Relaxed structures from a DFT study of Cu on B's site in BAs (F-43m)

They can include metastable forms and reference structures, such as a clean host or a free molecule. Learned potentials proposed many of the starting structures, and made any amorphous part.

A periodic cell (As128B127Cu, charge -1, net moment 1 μB), relaxed in DD-r2SCAN (10.7% exact exchange):
256
Lattice="-9.5469 9.5469 9.5469 9.5469 -9.5469 9.5469 9.5469 9.5469 -9.5469" pbc="T T T"
B 4.769 4.769 -4.77
B 7.156 7.156 -4.776
As 3.577 3.577 -3.573
As 8.353 3.573 -3.573
As 13.119 3.585 -3.584
As 5.965 5.965 -3.579
As 10.735 5.97 -3.587
As 3.572 8.354 -3.573
As 8.353 8.354 -3.589
As 5.97 10.736 -3.587
As 3.585 13.119 -3.584
B 4.776 2.385 -2.382
B 9.545 2.383 -2.382
B 14.309 2.396 -2.389
B 2.385 4.777 -2.382
B 7.162 4.774 -2.386
B 11.926 4.781 -2.39
B 4.773 7.162 -2.386
B 9.545 7.163 -2.392
B 2.383 9.546 -2.382
B 7.162 9.545 -2.392
B 4.78 11.927 -2.39
B 2.396 14.309 -2.389
As 3.584 1.196 -1.187
As 8.354 1.192 -1.191
As 13.123 1.196 -1.193
As 1.195 3.585 -1.187
As 5.971 3.585 -1.191
As 10.738 3.583 -1.194
As 3.585 5.972 -1.191
As 8.355 5.971 -1.195
As 1.192 8.354 -1.191
As 5.97 8.356 -1.195
As 3.583 10.738 -1.194
As 1.195 13.124 -1.193
Cu -0.002 0 0
B 4.779 0 0
B 9.546 0 0
B 14.314 0 0
B 2.445 2.446 0.015
B 7.162 2.389 0.002
B 11.93 2.389 -0.001
B -0.001 4.779 0
B 4.802 4.802 0.004
B 9.546 4.777 0
B 2.389 7.163 0.002
B 7.17 7.171 0.001
B -0.001 9.547 0
B 4.776 9.547 0
B 2.389 11.931 -0.001
B -0.001 14.314 0
As 8.354 -1.192 1.191
As 13.123 -1.196 1.194
As 5.97 1.196 1.194
As 10.739 1.192 1.192
As 15.509 1.196 1.188
As 1.305 1.305 1.238
As 3.621 3.622 1.193
As 8.355 3.583 1.195
As 13.122 3.585 1.192
As 1.195 5.97 1.194
As 5.984 5.985 1.195
As 10.738 5.971 1.195
As -1.193 8.354 1.191
As 3.583 8.356 1.195
As 8.358 8.359 1.197
As 1.192 10.74 1.191
As 5.97 10.738 1.195
As 3.585 13.122 1.192
As 1.195 15.509 1.188
B 9.545 -2.383 2.383
B 2.415 0.02 2.394
B 7.162 0.001 2.386
B 11.931 -0.001 2.386
B 16.678 -0.021 2.394
B 0.02 2.415 2.393
B 4.784 2.396 2.389
B 9.547 2.383 2.383
B 14.316 2.385 2.383
B 2.396 4.785 2.389
B 7.166 4.781 2.391
B 11.931 4.774 2.387
B 0.001 7.162 2.386
B 4.78 7.167 2.391
B 9.548 7.163 2.392
B -2.384 9.546 2.383
B 2.383 9.548 2.383
B 7.162 9.548 2.392
B -0.002 11.932 2.386
B 4.773 11.931 2.386
B 2.385 14.317 2.383
B -0.022 16.678 2.394
As 8.353 -3.573 3.574
As 13.119 -3.585 3.584
As 1.185 -1.186 3.554
As 5.968 -1.191 3.58
As 10.739 -1.193 3.58
As 15.49 -1.196 3.593
As -1.186 1.185 3.554
As 3.602 1.195 3.592
As 8.354 1.193 3.58
As 13.124 1.191 3.58
As 1.195 3.602 3.592
As 5.974 3.585 3.584
As 10.74 3.573 3.574
As -1.192 5.969 3.58
As 3.585 5.975 3.584
As 8.357 5.97 3.588
As -3.573 8.354 3.574
As 1.193 8.355 3.58
As 5.97 8.358 3.588
As -1.194 10.739 3.58
As 3.572 10.74 3.574
As -3.586 13.119 3.584
As 1.191 13.125 3.58
As -1.196 15.491 3.593
B 4.769 -4.769 4.77
B 9.542 -4.759 4.764
B 2.378 -2.379 4.759
B 7.159 -2.383 4.771
B 11.929 -2.387 4.776
B -0.001 0 4.761
B 4.787 0.005 4.783
B 9.546 0 4.774
B 14.306 -0.005 4.783
B -2.379 2.379 4.759
B 2.39 2.391 4.771
B 7.164 2.387 4.776
B 11.933 2.383 4.771
B -4.77 4.769 4.77
B 0.004 4.787 4.783
B 4.777 4.778 4.777
B 9.551 4.759 4.765
B -2.383 7.16 4.771
B 2.386 7.164 4.776
B 7.168 7.168 4.789
B -4.76 9.542 4.764
B -0.001 9.547 4.774
B 4.759 9.552 4.764
B -2.387 11.93 4.776
B 2.382 11.934 4.771
B -0.005 14.306 4.784
As 8.351 -5.944 5.955
As 5.961 -3.572 5.963
As 10.738 -3.578 5.968
As 3.576 -1.189 5.96
As 8.353 -1.192 5.968
As 1.193 1.193 5.958
As 5.973 1.193 5.973
As 10.74 1.192 5.968
As -1.19 3.577 5.96
As 3.581 3.582 5.968
As 8.355 3.578 5.968
As 10.742 5.945 5.955
As -3.573 5.962 5.963
As 1.193 5.974 5.973
As 5.969 5.97 5.974
As -5.945 8.352 5.955
As -1.193 8.354 5.968
As 3.578 8.355 5.968
As 8.361 8.361 5.993
As -3.579 10.738 5.968
As 1.192 10.74 5.968
As 5.944 10.742 5.955
B 9.525 -7.131 7.153
B 7.15 -4.762 7.158
B 4.765 -2.38 7.157
B 9.545 -2.385 7.161
B 2.383 0.001 7.155
B 7.163 0.001 7.165
B 0.001 2.384 7.155
B 4.773 2.385 7.161
B 9.548 2.385 7.161
B -2.381 4.766 7.157
B 2.384 4.773 7.161
B 7.161 4.77 7.165
B 9.567 7.132 7.155
B -4.763 7.151 7.158
B 0 7.163 7.165
B 4.77 7.162 7.165
B -7.132 9.526 7.154
B -2.385 9.546 7.161
B 2.384 9.548 7.161
B 7.131 9.568 7.154
As 8.241 -8.241 8.308
As -8.242 8.242 8.309
As 5.924 -5.925 8.355
As 3.562 -3.562 8.352
As 8.35 -3.577 8.354
As 1.188 -1.188 8.351
As 5.963 -1.191 8.353
As -1.189 1.188 8.351
As 3.575 1.191 8.352
As 8.354 1.193 8.356
As -3.563 3.562 8.352
As 1.191 3.576 8.352
As 5.961 3.575 8.356
As -5.926 5.925 8.355
As -1.192 5.964 8.353
As 3.575 5.962 8.356
As 8.35 5.963 8.36
As -3.577 8.351 8.354
As 1.192 8.354 8.356
As 5.962 8.351 8.36
B 7.101 -7.101 9.532
B 4.744 -4.745 9.544
B 2.375 -2.376 9.546
B 7.157 -2.384 9.546
B -0.001 0 9.547
B 4.769 0 9.547
B -2.377 2.376 9.546
B 2.375 2.376 9.548
B 7.157 2.384 9.549
B -4.745 4.745 9.544
B -0.001 4.77 9.547
B -7.102 7.101 9.532
B -2.385 7.158 9.546
B 2.383 7.158 9.549
B 4.744 4.745 9.551
B 7.101 7.101 9.563
As 8.35 -5.963 10.735
As 5.961 -3.575 10.739
As 3.575 -1.191 10.742
As 1.188 1.188 10.744
As 5.963 1.191 10.742
As -1.192 3.576 10.742
As 3.562 3.562 10.742
As 8.35 3.577 10.741
As 5.924 5.925 10.74
As -3.576 5.962 10.739
As 1.191 5.964 10.742
As -5.963 8.351 10.735
As 8.241 8.241 10.786
B 7.161 -4.77 11.929
B 4.773 -2.384 11.933
B 2.383 -0.001 11.939
B -0.002 2.384 11.939
B 4.765 2.38 11.938
B -2.385 4.773 11.933
B 2.38 4.766 11.938
B 7.15 4.762 11.936
B -4.77 7.162 11.93
B 4.762 7.151 11.936
As 5.969 -5.97 13.121
As 3.581 -3.582 13.127
As 1.193 -1.193 13.137
As -1.194 1.193 13.137
As 3.576 1.189 13.135
As -3.582 3.582 13.127
As 1.189 3.577 13.135
As -5.97 5.97 13.121
B 2.39 -2.391 14.323
B -0.001 0 14.334
B -2.391 2.391 14.323
B 2.378 2.379 14.335
As 1.185 1.186 15.54

A periodic cell (As128B127Cu, charge -2), relaxed in DD-r2SCAN (10.7% exact exchange):
256
Lattice="-9.5469 9.5469 9.5469 9.5469 -9.5469 9.5469 9.5469 9.5469 -9.5469" pbc="T T T"
As 8.272 8.274 -8.273
B 9.514 7.129 -7.128
B 7.128 9.516 -7.128
As 8.353 5.941 -5.94
As 5.939 8.355 -5.94
B 4.766 4.768 -4.767
B 9.538 4.754 -4.753
B 7.152 7.153 -4.767
B 4.752 9.539 -4.753
As 3.573 3.574 -3.573
As 8.352 3.568 -3.567
As 13.12 3.584 -3.583
As 5.962 5.963 -3.574
As 10.736 5.967 -3.582
As 3.567 8.353 -3.567
As 8.351 8.353 -3.583
As 5.966 10.737 -3.582
As 3.583 13.121 -3.583
B 4.766 2.379 -2.378
B 9.544 2.379 -2.379
B 14.313 2.394 -2.393
B 2.378 4.768 -2.378
B 7.157 4.769 -2.381
B 11.928 4.778 -2.388
B 4.768 7.158 -2.381
B 9.544 7.161 -2.387
B 2.378 9.545 -2.379
B 7.16 9.545 -2.387
B 4.777 11.929 -2.388
B 2.392 14.314 -2.393
As 3.566 1.188 -1.187
As 8.351 1.19 -1.189
As 13.129 1.194 -1.194
As 1.187 3.567 -1.187
As 5.964 3.58 -1.189
As 10.739 3.58 -1.193
As 3.579 5.965 -1.189
As 8.352 5.967 -1.193
As 1.189 8.352 -1.189
As 5.966 8.354 -1.193
As 3.578 10.74 -1.193
As 1.193 13.13 -1.194
Cu 0 0 0
B 4.769 0 0
B 9.546 0 0
B 14.323 0 0.001
B 2.417 2.418 0.032
B 7.158 2.386 0.003
B 11.934 2.386 -0.002
B -0.001 4.77 0.001
B 4.792 4.793 0.009
B 9.546 4.773 0
B 2.385 7.159 0.003
B 7.167 7.168 0.002
B -0.001 9.547 0
B 4.772 9.547 0.001
B 2.385 11.935 -0.002
B -0.001 14.324 0.001
As 3.566 -1.188 1.188
As 8.351 -1.19 1.19
As 13.129 -1.194 1.195
As 5.962 1.194 1.195
As 10.74 1.19 1.19
As 15.526 1.188 1.188
As -1.189 3.567 1.188
As 3.605 3.606 1.193
As 8.353 3.579 1.194
As 13.128 3.58 1.19
As 1.193 5.964 1.195
As 5.978 5.979 1.194
As 10.739 5.967 1.194
As -1.191 8.352 1.19
As 3.578 8.354 1.194
As 8.356 8.357 1.195
As 1.189 10.741 1.19
As 5.966 10.74 1.194
As -1.196 13.13 1.195
As 3.579 13.129 1.19
As 1.187 15.527 1.188
As 1.273 1.274 1.274
B 4.766 -2.379 2.379
B 9.544 -2.379 2.38
B 14.313 -2.394 2.394
B 2.417 0.031 2.418
B 7.158 0.002 2.386
B 11.934 -0.002 2.387
B 0.03 2.418 2.418
B 4.779 2.394 2.394
B 9.548 2.379 2.38
B 14.325 2.379 2.379
B -2.38 4.767 2.379
B 2.392 4.78 2.394
B 7.164 4.778 2.389
B 11.934 4.769 2.382
B 0.001 7.159 2.387
B 4.777 7.165 2.389
B 9.548 7.161 2.388
B -2.38 9.545 2.38
B 2.378 9.549 2.38
B 7.16 9.549 2.388
B -0.003 11.935 2.387
B 4.768 11.936 2.382
B -2.395 14.314 2.394
B 2.378 14.326 2.379
As 3.573 -3.574 3.574
As 8.352 -3.568 3.568
As 13.12 -3.584 3.584
As 1.186 -1.188 3.567
As 5.964 -1.19 3.58
As 10.739 -1.193 3.58
As -1.189 1.188 3.567
As 3.605 1.192 3.607
As 8.353 1.193 3.58
As 13.128 1.19 3.58
As -3.575 3.574 3.575
As 1.191 3.606 3.607
As 5.971 3.584 3.585
As 10.74 3.568 3.568
As -1.191 5.965 3.58
As 3.583 5.972 3.585
As 8.356 5.967 3.583
As -3.569 8.353 3.568
As 1.192 8.354 3.58
As 5.966 8.357 3.583
As -1.194 10.74 3.58
As 3.567 10.741 3.568
As -3.585 13.121 3.585
As 1.189 13.129 3.58
B 4.767 -4.768 4.769
B 9.538 -4.754 4.754
B 2.377 -2.379 4.768
B 7.157 -2.382 4.769
B 11.927 -2.389 4.779
B -0.001 0 4.771
B 4.792 0.008 4.794
B 9.546 0 4.774
B -2.38 2.379 4.768
B 2.392 2.394 4.78
B 7.164 2.389 4.779
B 11.934 2.382 4.769
B -4.769 4.768 4.768
B 0.007 4.793 4.794
B 4.778 4.779 4.78
B 9.554 4.753 4.754
B -2.383 7.158 4.769
B 2.387 7.165 4.779
B 7.167 7.168 4.78
B -4.755 9.539 4.754
B -0.001 9.547 4.774
B 4.752 9.555 4.754
B -2.39 11.929 4.779
B 2.381 11.936 4.769
As 8.354 -5.941 5.941
As 10.738 5.94 5.941
As -5.942 8.355 5.941
As 5.939 10.739 5.941
As 5.962 -3.574 5.964
As 10.736 -3.582 5.968
As 3.579 -1.19 5.965
As 8.352 -1.193 5.968
As 1.193 1.194 5.964
As 5.978 1.194 5.98
As 10.739 1.193 5.968
As -1.191 3.58 5.965
As 3.583 3.584 5.973
As 8.356 3.582 5.968
As -3.576 5.963 5.963
As 1.193 5.979 5.98
As 5.972 5.973 5.974
As -1.194 8.354 5.968
As 3.581 8.357 5.968
As 8.358 8.359 5.981
As -3.583 10.737 5.968
As 1.192 10.74 5.968
B 9.515 -7.129 7.129
B 9.577 7.129 7.129
B -7.13 9.516 7.129
B 7.128 9.578 7.129
B 7.152 -4.767 7.154
B 4.768 -2.382 7.159
B 9.544 -2.388 7.161
B 2.385 0.002 7.16
B 7.166 0.002 7.168
B 0.001 2.386 7.16
B 4.777 2.389 7.166
B 9.548 2.388 7.161
B -2.383 4.769 7.159
B 2.387 4.778 7.166
B 7.167 4.779 7.169
B -4.768 7.153 7.154
B 0.001 7.168 7.168
B 4.778 7.168 7.169
B -2.389 9.545 7.161
B 2.387 9.549 7.161
As 8.272 -8.274 8.274
As -8.274 8.273 8.274
As 5.939 -5.941 8.355
As 3.567 -3.568 8.354
As 8.352 -3.583 8.353
As 1.189 -1.19 8.353
As 5.966 -1.193 8.354
As -1.191 1.19 8.353
As 3.578 1.193 8.354
As 8.356 1.195 8.358
As -3.569 3.568 8.354
As 1.192 3.579 8.354
As 5.966 3.582 8.358
As -5.942 5.941 8.355
As -1.194 5.967 8.354
As 3.581 5.967 8.358
As 8.358 5.98 8.36
As -3.584 8.353 8.353
As 1.193 8.357 8.357
As 5.979 8.359 8.36
B 7.128 -7.129 9.516
B 4.752 -4.754 9.539
B 2.378 -2.379 9.546
B 7.16 -2.388 9.545
B -0.001 0 9.547
B 4.772 0 9.547
B -2.381 2.379 9.546
B 2.378 2.379 9.549
B 7.16 2.388 9.55
B -4.755 4.754 9.539
B -0.001 4.773 9.547
B -7.13 7.129 9.516
B -2.389 7.161 9.545
B 2.387 7.161 9.549
B 4.752 4.754 9.555
B 7.128 7.129 9.579
As 5.966 -3.582 10.737
As 3.578 -1.193 10.74
As 1.189 1.19 10.742
As 5.966 1.193 10.741
As -1.195 3.579 10.741
As 3.567 3.568 10.741
As 5.939 5.941 10.74
As -3.583 5.967 10.737
As 1.192 5.967 10.741
B 4.777 -2.389 11.929
B 2.385 -0.002 11.935
B -0.003 2.386 11.935
B 4.768 2.382 11.936
B -2.39 4.778 11.929
B 2.38 4.769 11.936
As 3.583 -3.584 13.122
As 1.193 -1.194 13.131
As -1.195 1.194 13.131
As 3.579 1.19 13.129
As -3.585 3.584 13.122
As 1.189 3.58 13.13
B 2.392 -2.394 14.315
B -0.001 0 14.324
B -2.395 2.394 14.315
B 2.378 2.379 14.327
As 1.187 1.188 15.527

A periodic cell (As128B127Cu, net moment 2 μB), relaxed in r2SCAN:
256
Lattice="-9.5691 9.5691 9.5691 9.5691 -9.5691 9.5691 9.5691 9.5691 -9.5691" pbc="T T T"
B 4.781 4.782 -4.782
B 7.172 7.172 -4.78
As 3.587 3.587 -3.585
As 8.372 3.58 -3.58
As 13.152 3.592 -3.591
As 5.977 5.978 -3.584
As 10.762 5.982 -3.592
As 3.579 8.373 -3.58
As 8.372 8.373 -3.592
As 5.982 10.762 -3.592
As 3.591 13.152 -3.591
B 4.789 2.394 -2.39
B 9.569 2.388 -2.387
B 14.348 2.394 -2.393
B 2.393 4.789 -2.39
B 7.179 4.784 -2.391
B 11.958 4.788 -2.393
B 4.784 7.18 -2.391
B 9.568 7.178 -2.394
B 2.387 9.569 -2.387
B 7.177 9.569 -2.394
B 4.787 11.958 -2.393
B 2.394 14.348 -2.393
As 3.595 1.204 -1.19
As 8.373 1.194 -1.193
As 13.154 1.196 -1.196
As 1.203 3.596 -1.191
As 5.985 3.594 -1.194
As 10.764 3.589 -1.196
As 3.593 5.986 -1.194
As 8.375 5.983 -1.197
As 1.194 8.373 -1.193
As 5.983 8.375 -1.197
As 3.589 10.764 -1.196
As 1.196 13.154 -1.196
B 4.789 0.003 0
B 9.569 0 0.001
B 7.179 2.394 0.001
B 11.959 2.393 0
B 2.456 2.457 0.017
B 0.002 4.79 0
B 4.814 4.814 0.003
B 9.569 4.786 0
B 2.393 7.18 0.001
B 7.187 7.187 0
B -0.001 9.569 0.001
B 4.786 9.57 0
B 2.393 11.96 0
Cu -0.001 0 0.063
As 3.59 -1.189 1.194
As 8.372 -1.195 1.195
As 13.153 -1.199 1.198
As 5.984 1.199 1.198
As 10.765 1.195 1.195
As 15.547 1.189 1.194
As -1.19 3.59 1.195
As 3.634 3.635 1.198
As 8.374 3.59 1.196
As 13.155 3.589 1.195
As 1.199 5.985 1.198
As 5.998 5.999 1.196
As 10.764 5.982 1.196
As -1.196 8.373 1.195
As 3.589 8.375 1.196
As 8.377 8.378 1.196
As 1.195 10.765 1.195
As 5.981 10.765 1.196
As 3.588 13.156 1.195
As 1.189 15.548 1.195
As 1.322 1.323 1.256
B 4.785 -2.39 2.39
B 9.569 -2.389 2.389
B 2.424 0.019 2.414
B 7.178 0.001 2.392
B 11.959 -0.001 2.392
B 16.713 -0.02 2.414
B 0.019 2.425 2.414
B 4.796 2.402 2.396
B 9.568 2.389 2.389
B 14.352 2.39 2.39
B -2.391 4.786 2.39
B 2.401 4.796 2.396
B 7.181 4.789 2.393
B 11.959 4.784 2.392
B 0 7.179 2.392
B 4.789 7.182 2.393
B 9.57 7.178 2.393
B -2.39 9.569 2.389
B 2.389 9.569 2.389
B 7.177 9.57 2.393
B -0.001 11.96 2.392
B 4.783 11.96 2.392
B 2.39 14.352 2.39
B -0.02 16.713 2.415
As 3.584 -3.585 3.584
As 8.372 -3.582 3.582
As 13.148 -3.594 3.593
As 1.187 -1.188 3.572
As 5.981 -1.194 3.589
As 10.763 -1.196 3.588
As 15.523 -1.203 3.609
As -1.189 1.188 3.572
As 3.614 1.203 3.608
As 8.374 1.196 3.588
As 13.156 1.194 3.589
As -3.585 3.584 3.584
As 1.202 3.614 3.609
As 5.989 3.594 3.593
As 10.765 3.582 3.582
As -1.194 5.982 3.589
As 3.593 5.989 3.593
As 8.375 5.981 3.589
As -3.582 8.372 3.582
As 1.195 8.374 3.588
As 5.981 8.376 3.589
As -1.196 10.764 3.588
As 3.581 10.766 3.583
As -3.594 13.149 3.593
As 1.193 13.156 3.589
As -1.203 15.524 3.609
B 4.782 -4.782 4.783
B 9.569 -4.772 4.774
B 2.386 -2.386 4.776
B 7.177 -2.39 4.783
B 11.957 -2.392 4.787
B -0.001 0 4.78
B 4.8 0.002 4.798
B 9.568 0 4.785
B 14.337 -0.003 4.798
B -2.387 2.386 4.776
B 2.396 2.397 4.789
B 7.18 2.392 4.787
B 11.96 2.39 4.783
B -4.783 4.782 4.783
B 0.002 4.801 4.798
B 4.786 4.787 4.787
B 9.568 4.772 4.774
B -2.391 7.178 4.783
B 2.391 7.18 4.787
B 7.177 7.178 4.786
B -4.773 9.57 4.774
B -0.001 9.569 4.785
B 4.772 9.568 4.774
B -2.392 11.958 4.787
B 2.39 11.96 4.783
B -0.003 14.337 4.798
As 8.37 -5.959 5.963
As 5.977 -3.583 5.978
As 10.764 -3.585 5.981
As 3.586 -1.193 5.977
As 8.373 -1.195 5.981
As 1.196 1.196 5.977
As 5.988 1.197 5.989
As 10.764 1.195 5.981
As -1.194 3.587 5.977
As 3.59 3.591 5.985
As 8.373 3.585 5.981
As -3.584 5.977 5.978
As 1.196 5.989 5.989
As 5.981 5.982 5.984
As 10.767 5.959 5.963
As -5.959 8.37 5.963
As -1.196 8.373 5.981
As 3.585 8.374 5.981
As 8.373 8.373 5.982
As -3.586 10.764 5.981
As 1.194 10.765 5.981
As 5.958 10.768 5.963
B 9.568 -7.151 7.16
B 7.174 -4.779 7.176
B 4.781 -2.389 7.176
B 9.568 -2.391 7.177
B 2.39 0 7.175
B 7.181 0 7.182
B 0 2.391 7.175
B 4.784 2.389 7.178
B 9.569 2.391 7.177
B -2.39 4.781 7.176
B 2.389 4.785 7.179
B 7.175 4.78 7.179
B -4.78 7.175 7.176
B -0.001 7.181 7.182
B 4.779 7.175 7.179
B 9.569 7.152 7.16
B -7.152 9.568 7.16
B -2.391 9.568 7.177
B 2.39 9.57 7.177
B 7.151 9.57 7.161
As 5.96 -5.961 8.37
As 3.581 -3.581 8.371
As 8.372 -3.585 8.374
As 1.194 -1.194 8.371
As 5.979 -1.195 8.373
As -1.195 1.194 8.371
As 3.585 1.194 8.372
As 8.374 1.196 8.376
As -3.582 3.581 8.371
As 1.193 3.586 8.372
As 5.975 3.583 8.375
As -5.962 5.961 8.37
As -1.196 5.98 8.373
As 3.582 5.975 8.375
As 8.365 5.973 8.379
As -3.586 8.373 8.374
As 1.195 8.375 8.376
As 5.973 8.365 8.379
B 7.155 -7.156 9.569
B 4.771 -4.772 9.571
B 2.388 -2.388 9.569
B 7.175 -2.391 9.569
B -0.001 0 9.569
B 4.782 -0.001 9.569
B -2.389 2.388 9.569
B 2.381 2.382 9.569
B 7.175 2.39 9.57
B -4.773 4.772 9.571
B -0.001 4.783 9.569
B 4.754 4.755 9.572
B 9.566 4.779 9.569
B 7.112 7.112 9.586
B -7.157 7.156 9.569
B -2.391 7.176 9.569
B 2.389 7.175 9.57
B 4.779 9.566 9.569
As 5.979 -3.587 10.764
As 3.587 -1.196 10.765
As 1.191 1.192 10.765
As 5.979 1.194 10.765
As -1.196 3.587 10.765
As 3.57 3.57 10.766
As 8.369 3.584 10.767
As 5.934 5.934 10.767
As -3.587 5.98 10.764
As 1.193 5.979 10.765
As 8.246 8.246 10.825
B 4.784 -2.391 11.961
B 2.39 -0.001 11.962
B -0.002 2.391 11.962
B 4.779 2.387 11.962
B -2.391 4.785 11.961
B 2.386 4.78 11.962
B 7.167 4.773 11.965
B 4.772 7.167 11.965
As 3.59 -3.591 13.155
As 1.196 -1.197 13.158
As -1.197 1.197 13.158
As 3.587 1.193 13.158
As -3.592 3.591 13.155
As 1.193 3.588 13.158
B 2.393 -2.394 14.353
B -0.001 0 14.356
B -2.394 2.394 14.353
B 2.391 2.391 14.355
As 1.195 1.196 15.551
As 1.281 -1.282 17.85
As -1.282 1.282 17.85
